Simulation summary

## (101)-oriented α-cristobalite SiO2 with a single-silanol surface concentration of 4.9 × 10¹⁴ cm⁻², N atom (in C6H17N3Sn; bonded to 2 C and Sn; accepting an H bond from O; one of 3 alike) of the adsorbed product of the step O-Sn(NMe2)3* + H → O-Sn(NMe2)2(NMeCH2)* + H2 (earlier: Sn(NMe2)4 binds at O-H and loses NMe2 as HNMe2), at a coverage of 0.61/nm²
PBEsol ΔSCF on r²SCAN+rVV10 geometries results
remark: not checked against measurements; the product may have lower forms; less sure, as electrons probably drifted into a level that the hole pulls down
nitrogen 1s binding energy minus that of nitrogen bonded to 2 carbon atoms and one tin atom in gaseous Sn(NMe2)4: 0.92 eV

## P-doped amorphous SiO2 (PSG) with eight Si atoms for every P atom (simulation cell Si32P4O74), one Kr atom, static, min.-energy site, 1 cell, d(center–nearest atom) = 3.29 Å in pristine glass, min. contact d(Kr···O) = 3.32 Å
r²SCAN+rVV10 results
remark: the glass is a bond-switching model
ω_harm of the guest (highest mode, fixed host): 60 cm^-1
harmonic vibrational frequency of the guest's 2nd highest mode with the glass atoms frozen: 40 cm^-1
3rd highest harmonic vibrational wavenumber of the guest in the rigid glass: 30 cm^-1

## GaN, nitrogen-on-gallium antisite, overall spin moment 1 μB when the defect charge is +1, 0 μB when it is 0
r²SCAN results
remark: from an extrapolated curve; such barriers missed their lab check, and real ones can be far lower
classical hole capture barrier at charge 0 from the configuration coordinate diagram: 0.21 eV

## bare AlN(10-10), band of the antisymmetric Al-N stretch of N bonded to two Al and Mo (mixed with the skeletal bend at Mo bonded to Cl, N and two O; one mode per cell) at the reacting site after the step MoO2Cl2 → MoO2Cl* + Cl*, A_cell = 0.9 nm²
GGA-PBEsol results
remark: not checked against measurements; the product may have lower forms
IIR per cell (E ⊥ surface): 0.0 km/mol

## Al2Ca [Fd-3m], Al on Ca's site
PBEsol + defect scattering theory results
remark: not checked against measurements
dilute-limit defect resistivity per at.%: 6.06 μΩ cm per at.%

## MeSH adsorbed on bare C54-TiSi2(001), not dissociated, surface concentration 0.64E14 cm-2
RPBE results
remark: not checked against measurements; the thin slab distorts; the surface is metastable, as it has a lower form
adsorption energy, defined as E(adsorbate/surface) − E(surface) − E(free adsorbate): -0.54 eV

## SiCl2F* ⟶ SiClF* + Cl* dissociation on the mixed Ru/Si-terminated (110) facet of RuSi (CsCl type)
harmonic transition-state theory on r²SCAN+rVV10//rev-vdW-DF2 results
remark: the same calculation in rev-vdW-DF2 missed its lab check on barriers; the saddle is mainly another motion than the bond's breaking
log10 k_fwd (s⁻¹) at 200 °C: 2.9
log10 k_fwd (s⁻¹) at 300 °C: 4.7
log10 k_fwd (s⁻¹) at 400 °C: 6.0
log10 of the reverse rate constant in s⁻¹ at 300 °C, per site at unit coverages: 8.5

## Al3Sc [Pm-3m], slip by 1/6[11-2] on (111), between atomic planes 2.29 Å apart, under 3% compressive strain along the plane's normal, counting the work against that constant stress
PBEsol on r²SCAN geometries results
remark: not checked against measurements
γus (normal relaxation only): 704 mJ/m²
γ-surface energy at the full slip vector, atoms relaxed only perpendicular to the slip plane: 660 mJ/m²